When Fe2AgAl3 in P4/mmm is calculated with r2SCAN meta-GGA, the dNN(Fe–Al) is 2.45 Å and the dNN(Ag–Al) is 2.81 Å.
We ran r2SCAN+U on TiURa₂O₆ in I4/mmm, #139 and found that its dNN(Ti–O) is 2.00 Å, its dNN(U–O) is 2.14 Å and its dNN(Ra–O) is 3.01 Å.
When BiIn in P6₃/m, #176 is calculated with r2SCAN+rVV10, the distance between nearest indium atoms is 3.08 Å and the dNN(In–Bi) is 3.12 Å.
We ran r2SCAN meta-GGA on MgPtZn11 in C2/m and found that its distance between nearest zinc atoms is 2.52 Å, its dNN(Pt–Zn) is 2.57 Å and its dNN(Mg–Zn) is 3.06 Å.
When Sr₂Ba₂Sb₂S in I4/mmm, #139 is calculated with r2SCAN+rVV10, the dNN(Sr–S) is 2.74 Å, the dNN(Ba–S) is 3.18 Å and the dNN(Ba–Sb) is 3.50 Å.
We ran r2SCAN+rVV10 on PbCs₄Ge₃Cl₁₂ in Im-3m, #229 and found that its dNN(Ge–Cl) is 2.56 Å, its dNN(Pb–Cl) is 2.78 Å and its dNN(Cs–Cl) is 3.77 Å.
We ran r2SCAN+U on Fe4OF7 in P21 and found that its dNN(Fe–O) is 1.81 Å and its dNN(Fe–F) is 1.97 Å.
We ran r2SCAN meta-GGA on AuCd₂HgO₄ in C2/m, #12 and found that its dNN(Au–O) is 1.94 Å, its dNN(Hg–O) is 1.98 Å and its dNN(Cd–O) is 2.27 Å.
When Ni₁₂Ti₃Si in P4/mmm, #123 is calculated with r2SCAN meta-GGA, the distance between nearest nickel atoms is 2.44 Å, the dNN(Ni–Si) is 2.44 Å and the dNN(Ti–Ni) is 2.51 Å.
When ScAgRbBr₆ in P312, #149 is calculated with r2SCAN+rVV10, the dNN(Sc–Br) is 2.65 Å, the dNN(Ag–Br) is 2.74 Å and the dNN(Rb–Br) is 3.36 Å.
We ran r2SCAN+rVV10 on Tl4Nb2S11 in P-1 and found that its distance between nearest sulfur atoms is 2.07 Å, its dNN(Nb–S) is 2.28 Å and its dNN(Tl–S) is 2.95 Å.
We ran r2SCAN meta-GGA on Ga₃ZnPd₄Ba₂ in P-4m2, #115 and found that its dNN(Pd–Ga) is 2.56 Å, its dNN(Pd–Zn) is 2.61 Å and its dNN(Ba–Pd) is 3.42 Å.
We ran r2SCAN+rVV10 on H₃OVF₆ in P-1, #2 and found that its dNN(O–H) is 0.99 Å, its dNN(H–F) is 1.55 Å and its dNN(V–F) is 1.74 Å.
When Co₃Mn in Pm-3m, #221 is calculated with r2SCAN meta-GGA, the dNN(Mn–Co) is 2.55 Å.
When Zn₂UCeSb₂O₂ in P4mm, #99 is calculated with r2SCAN meta-GGA, the dNN(U–O) is 2.36 Å, the dNN(Ce–O) is 2.41 Å and the dNN(Zn–Sb) is 2.71 Å.
When LiPaTiO5 in C2/c is calculated with r2SCAN meta-GGA, the dNN(Ti–O) is 1.81 Å, the dNN(Li–O) is 1.95 Å and the dNN(Pa–O) is 2.14 Å.
We ran r2SCAN meta-GGA on PtTi₄C₂ in Cmcm, #63 and found that its dNN(Ti–C) is 2.12 Å and its dNN(Ti–Pt) is 2.52 Å.
When Nb₂Sn₂O₇ pyrochlore is calculated with r2SCAN meta-GGA, the dNN(Nb–O) is 2.00 Å and the dNN(Sn–O) is 2.30 Å.
When SnW(PO4)2 in C2/m is calculated with r2SCAN+U, the dNN(P–O) is 1.50 Å, the dNN(W–O) is 1.97 Å and the dNN(Sn–O) is 2.48 Å.
When Cu2MnZr8(PO4)12 in P-1 is calculated with r2SCAN+U, the dNN(P–O) is 1.52 Å, the dNN(Cu–O) is 1.90 Å, the dNN(Zr–O) is 1.99 Å and the dNN(Mn–O) is 2.30 Å.
We ran r2SCAN meta-GGA on Sr2Pd5Ge3 in Ibam and found that its dNN(Pd–Ge) is 2.45 Å and its dNN(Sr–Pd) is 3.21 Å.
When PdCs₅As₂ in P6₃/mmc, #194 is calculated with r2SCAN+rVV10, the dNN(Pd–As) is 2.44 Å, the dNN(Cs–Pd) is 3.53 Å and the dNN(Cs–As) is 3.57 Å.
When Hf₃CrSe₈ in R-3m, #166 is calculated with r2SCAN+rVV10, the dNN(Cr–Se) is 2.57 Å and the dNN(Hf–Se) is 2.65 Å.
When ScZrV2O6 in P1 is calculated with r2SCAN+U, the dNN(V–O) is 1.99 Å, the dNN(Sc–O) is 2.03 Å and the dNN(Zr–O) is 2.03 Å.